Formula	System	Theory	Remark	Activation energy Ea measured from the adsorbed state [eV]	Energy of the activated complex with the isolated reactants taken as zero [eV]	ΔE‡_rev (adsorbed products → TS) [eV]
(101) face of α-cristobalite (SiO₂) bearing 4.9 single silanols (≡Si–OH) per square nanometre	reaction O-H* + La(iPrCp)3 → O-La(iPrCp)2* + iPrCpH (first ligand exchange), cell area 1.63 nm²	rev-vdW-DF2//r²SCAN+rVV10	r2SCAN+rVV10 missed its lab check on barriers; crowded by its periodic images	0.59	-0.99	0.52